Within r2SCAN ΔSCF, an O atom (neighbours Ga at 1.83 Å (which has 4 O), Ga at 1.86 Å (3 O), Zn at 1.97 Å (4 O); 3.02 Å from the defect) at an O vacancy (charge 0; the missing O was bonded to 1 In, 1 Ga and 1 Zn; nearest metals Zn at 1.3 Å, Ga at 2.0 Å, In at 2.4 Å, Ga at 3.2 Å and Ga at 3.5 Å) in amorphous InGaZnO4 (cooled at 270 K/ps) (remark: not checked against measurements; a learned potential made the glass) is found to have an O 1s BE shift vs. mean O BE of the defect-free film of 0.44 eV.